| Formula | Space group | Case | Method | Result |
|---|---|---|---|---|
| Ga1 In1 N2 | P3m1, #156 | - | GGA-PBE | lowest zone-center optical phonon frequency (negative if imaginary) 105.4 cm^-1 |
| Co3 Fe2 Pt1 | Cmmm, #65 | -1.6% biaxial strain in the (100) plane | GGA-PBEsol | longest Pt bond length in the first coordination shell 2.847 Å; out-of-plane strain ε⊥ for the (100) orientation 1.076 % |
| Cd1 Se2 Zn1 | P-4m2, #115 | - | SevenNet-l3i5+D3(BJ) (machine-learned potential) | B0 55 GPa |
| Co2 Mo1 Si2 V1 | Pmn2_1, #31 | +1.5% biaxial strain in the (001) plane | GGA-PBEsol | longest V bond length in the first coordination shell 3.217 Å; out-of-plane strain ε⊥ for the (001) orientation -1.127 % |